ωB97M-V/SMD//B3LYP-D4 with no outer waters gives [Ru(C2H4N4)(H2O)5]³⁺(aq) (octahedral, doublet, ligand bound by 1 ring N, protonated at ring N; ligand, in any protonation state: 3-amino-1,2,4-triazole) a Ru IAO atomic charge of 1.37 e, an intrinsic atomic orbital charge on the 3-amino-1,2,4-triazole ligand of 0.49 e, an average net charge per water ligand from IAO population analysis of 0.23 e, an IAO charge on the most positive H of 0.456 e and a Ru spin population of 0.88.
r2SCAN + a Boltzmann size-effect model gives ZrAu3 (Pmmn) ((111) top surface, current in that plane and perpendicular to [10-1], single crystal with fully diffuse surfaces, with the a axis shorter than b) (remark: not checked against measurements; its bulk resistivity comes from a calculation that missed its lab check) a thin-film resistivity at 295 K and 5 nm thickness of 34.0 micro-ohm cm, a thin-film resistivity at 295 K and 10 nm thickness of 29.0 micro-ohm cm and a thin-film resistivity at 295 K and 20 nm thickness of 26.4 micro-ohm cm.
RPBE//rev-vdW-DF2 gives C2H2 on Zn-precovered Ir(111) (15.5 Zn/nm²) (supercell area of 1.03 nm²) (remark: the same calculation in rev-vdW-DF2 missed its lab check on clean surfaces) an adsorption energy E_ads (negative = bound) of -0.07 eV and an E_ads − E_ads(clean surface), positive if weaker of 2.24 eV.
r2SCAN+rVV10 gives a Si atom (in C3H7Cl2Si; bonded to C and 2 Cl, and to 2 Cu of the surface) of reacted Si(nPr)Cl3 (split into C3H7Cl2Si (on Cu) and Cl (on Cu)) on clean Cu(111) surface (surface coverage 1.14 nm⁻²) (remark: other products may be lower) a bonded Si–C distance of 1.88 Å, a minimum bond distance r_min(Si–Cl) of 2.13 Å, a longest Si–Cl bond length of 2.14 Å, a minimum adsorbate–substrate bond length d(Si–Cu) of 2.26 Å, a longest adsorbate–surface Si–Cu bond of 2.79 Å and a vertical offset Δz from the highest non-H atom of the pre-adsorption surface of 2.1 Å.
r2SCAN meta-GGA gives a Ga atom (bonded to 4 O; 3.63 Å from the defect) at an O vacancy (charge 0; the missing O was bonded to 1 In, 1 Ga and 2 Zn; nearest metals In at 1.9 Å, Zn at 2.0 Å, Zn at 2.2 Å, Ga at 2.3 Å and Zn at 3.6 Å) in low-density a-InGaZnO4 (ρ = 5.53 g/cm³) (remark: not checked against measurements; a learned potential made the glass; with the core hole its sign may differ) an initial-state Ga 1s core-level shift (CLS) from the mean Ga binding energy in the defect-free film of -0.16 eV and an initial-state Ga 1s core-level binding energy shift relative to the same atom in the defect-free structure of 0.06 eV.
LC-ωPBE-D3(BJ)/SMD//B3LYP-D4 with no outer waters predicts that the aqueous conversion of [SbCl3(H2O)] (seesaw, singlet) to [SbCl3(H2O)2] (square pyramidal, singlet) (balanced by liquid water) (remark: not checked against measurements) has a change in standard Gibbs free energy at 25 °C of 10.8 kJ/mol.
r2SCAN meta-GGA gives wurtzite AlN with Mg on 16.7% of the cation sites and Ta on 8.33% of the cation sites ((0001) film at +3% biaxial strain, one quasi-random Al36Mg8Ta4N48 cell, single domain) (remark: the same calculation in r2SCAN+rVV10 missed its lab check) a piezoelectric strain coefficient d33,f of a clamped thin film, normal to the film plane of 13.31 pm/V.
r2SCAN+rVV10 predicts that the band of the O-H stretch of weakly hydrogen-bonded OH bonded to Al (6 modes per cell) on AlN(10-10) passivated with one OH group on every outermost Al and one H atom on every outermost N (0.9 nm² surface cell) has a position of the band's lowest-lying mode in the harmonic approximation of 3749 cm^-1 and a harmonic wave number of the uppermost mode in the band of 3761 cm^-1.